Calculations on tetragonal LaFe₂Ge₂ [I4/mmm] with r2SCAN meta-GGA yield a G of 46 GPa and a Young's modulus of 120 GPa.

Calculations on tetragonal CrB₂ [I4₁/amd] with r2SCAN meta-GGA yield a magnetic moment of 0.66 μB per atom.

With r2SCAN+rVV10, we obtain for tetragonal Fe₅AsN₄ [I4̄m2] a calculated VBM–CBM gap of 0.00 eV.

With HSE06 hybrid DFT, we obtain for monoclinic K₅Ti₂F₁₃ [Cm] a calculated Eg (direct) of 4.90 eV.

Calculations on orthorhombic Ge₂ON₂ [Pmma] with r2SCAN meta-GGA yield a magnetic moment of 0.00 μB per atom.

Calculations on cubic Nb₁₂MnIr₃ [Fm3̄] with r2SCAN meta-GGA (remark: the magnetic order is undecided) yield a maximum local moment m_max of 3.01 μB, a μ_0M_s of 0.00 T, an absolute DOS spin polarization at EF of 0.00 % and a FM stabilisation energy against the most favourable competing order of -3 meV per magnetic atom.

With r2SCAN meta-GGA, we obtain for the monoclinic TiO₂ (001) surface [C2/c] (remark: perhaps lowered by a distortion) a surface formation energy of 1.03 J/m^2. Experiment gives TiO2 (rutile, P42/mnm) a mean surface energy of 2.2 J/m² (calorimetry).

Calculations on the orthorhombic BaSrAu₂As₂ (101) surface [Pnnm] with r2SCAN+rVV10 yield a surface formation energy of 0.91 J/m^2.

Calculations on monoclinic Mn₂Fe₄O₉ [C2/c] with r2SCAN+U yield a calculated density of 5.19 g/cc.

With r2SCAN meta-GGA, we obtain for the (112) surface of MnFe3PdB4 [P42mc] a surface formation energy of 1.99 J/m^2.

Calculations on monoclinic YCu₂O₄ [C2/c] with HSE06 hybrid DFT yield a mean AM spin splitting at the HSE06 level of 0.034 eV.

With r2SCAN meta-GGA, we obtain for Hf10MnSb5 [I422] a volume of 21.0 Å^3/atom.

With r2SCAN meta-GGA, we obtain for Tb6OsO12 [R-3] (remark: not an altermagnet) a spin polarisation of the current along its most favourable direction of 0.00 %, a maximum altermagnetic splitting ΔE_max of 0.00 eV and a mean altermagnetic band splitting of 0.000 eV.

With r2SCAN meta-GGA, we obtain for the cubic GeSiH₂ (210) surface [P2₁3] a VBM depth below vacuum of 5.01 eV.

With r2SCAN meta-GGA, we obtain for NaFeS2 [I4/mcm] a calculated Eg (direct) of 1.54 eV.

Calculations on LaScC2 [P21/m] with r2SCAN+rVV10 yield a formation energy per atom of -0.33 eV/atom.